V_As near the In0.5Ga0.5As/InP(001) interface, with the In0.5Ga0.5As pseudomorphic, 3.7 Å into the In0.5Ga0.5As from interface 1, at a site bonded to 2 Ga + 2 In; HSE06 (remark: one site in one model; a metastable level; this method missed its lab check); transition level above valence band of In0.5Ga0.5As (+3/+2): 0.05 eV; transition level below conduction band of In0.5Ga0.5As (+3/+2): 0.46 eV; transition level above valence band of InP (+3/+2): 0.52 eV; transition level below conduction band of InP (+3/+2): 0.80 eV
baddeleyite-type hafnium oxide, W_Hf–Vac_Hf center, net spin 2 μB at charge +2 and 1 μB at charge +1; DD-r2SCAN + one-dimensional multiphonon theory with HSE06 coupling (remark: the same atoms are lower as another defect; the pair isn't bound at some charges; the host also self-traps holes; such values missed their lab check badly, and real capture can be far faster); direct multiphonon capture cross-section at 300 K (hole capture at charge +1): 1.8e-17 cm²
monoclinic zirconia, Nb_Zr–F_i center, charge +1, spin 1/2, about C1 symmetry, nucleus: O with 3 Zr at 2.07 to 2.17 Å and 1 O at 2.25 Å, 2.25 Å from the atom with the most spin; DD-PBE0 on HSE06 geometries (remark: a lower, rearranged state exists); isotropic ¹⁷O hyperfine coupling a: -44.9 MHz; axial ¹⁷O hyperfine coupling b (A∥ = a + 2b): -30.9 MHz; quadrupole coupling eQVzz/h of ¹⁷O: -2.52 MHz; net spin on the atom (in its Voronoi cell): 0.183 electrons
the reaction Al(C2H5)3F* → Al(C2H5)3* + F* on Al-terminated D023-ZrAl3(110); harmonic transition-state theory on r2SCAN+rVV10//rev-vdW-DF2 (remark: the same calculation in rev-vdW-DF2 missed its lab check on barriers; further bonds break past the saddle); log10 of the forward rate constant in s⁻¹ (200 °C): 2.5; log10 of the forward rate constant in s⁻¹ (300 °C): 4.4; log10 of the forward rate constant in s⁻¹ (400 °C): 5.8; log10 of the backward rate constant in s⁻¹ (300 °C, per site at unit coverages): 4.6
Ru(CH3C(O)CHC(CH2)O)(acac)2 adsorbed on Al/Ru-terminated RuAl(110), acac: acetylacetonate; optB88-vdW//rev-vdW-DF2 (remark: the same calculation in rev-vdW-DF2 missed its lab check); formation energy (against Ru(s), CH4(g), H2O(g) and H2(g)): 12.60 eV
reaction Rh(CH2CHCH2)(CO)2(g) + 17/6 O3(g) → Rh(s) + 3 CO2(g) + 2 CO(g) + 5/2 H2O(g); CCSD(T) with measured sublimation enthalpies; reaction enthalpy at 298 K: -23.10 eV
otherwise clean 2×2-reconstructed GaAs(111)A, reaction C2H5* + H* → C2H6(g) (recombinative desorption) at two bonded surface atoms (Ga-C2H5 and As-H), 1.66 nm² cell; r2SCAN+rVV10 (remark: this method missed its lab check on barriers; a higher saddle may lie on the way); activation barrier: 1.42 eV; reverse barrier (from the adsorbed products): 2.05 eV
amorphous oxide with a metal composition of In:Ga:Zn = 3:1:2, Zn atom (bonded to 4 O; 3.23 Å from the defect) at an O vacancy (charge +2; the missing O was bonded to 3 In; nearest metals In at 2.5 Å, In at 2.6 Å, In at 3.0 Å, Zn at 3.2 Å and Zn at 3.4 Å); HSE06 on r2SCAN geometries (remark: such values missed their lab check; a learned potential made the glass); quadrupole coupling C_Q of ⁶⁷Zn: 22.3 MHz
palladium silicide (P-62m, no. 189), vacancy-assisted antimony migration, on Pd's site, paired with a vacancy of Pd; optB86b-vdW on r2SCAN geometries (remark: not checked against measurements; the host rearranges differently round the pair and the lone vacancy); solute-vacancy binding energy (positive if they attract): 0.45 eV
beta-silicon nitride, Tc_Si, charge 0, spin 1/2, about Cs symmetry, nucleus: Si with 4 N at 1.72 to 1.73 Å, 5.32 Å from the atom with the most spin, mean of 2 alike; r2SCAN on HSE06 geometries; net spin on the atom (in its Voronoi cell): 0.001 electrons
amorphous In-Zn oxide (In:Zn = 2:1), O atom (bonded to 4 In; 3.76 Å from the defect) at an O vacancy (charge +2; the missing O was bonded to 3 In and 1 Zn; nearest metals In at 2.0 Å, Zn at 2.4 Å, In at 2.5 Å, In at 2.6 Å and Zn at 3.2 Å); r²SCAN (remark: not checked against measurements; a learned potential made the glass; without the cell's charged background, about 0.2 eV higher per unit of positive charge; with the core hole its sign may differ); initial-state O 1s binding-energy shift (relative to its element's mean in the defect-free film): 0.10 eV; initial-state O 1s binding-energy shift (relative to the same atom without the defect): 0.06 eV
amorphous oxide with a metal composition of In:Ga:Zn = 1:4:1, Ga atom (with a share of the trapped electrons; neighbours O at 1.83, 1.86 and 1.96 Å; nearest metal In at 2.62 Å; 3.91 Å from the defect) at interstitial H (charge -1; as a hydroxyl; nearest metals Zn at 2.4 Å, Ga at 2.4 Å, Ga at 2.4 Å, Ga at 2.5 Å and Ga at 2.7 Å); LAK ΔSCF on r2SCAN geometries (remark: not checked against measurements; a learned potential made the glass; metals trap two of the electrons, and in HSE06 such forms are almost never as stable as charge +1; includes a lasting rearrangement of the glass; without the cell's charged background, about 0.2 eV higher per unit of positive charge); core-level Ga 2p binding-energy shift (relative to its element's mean in the defect-free film): -0.75 eV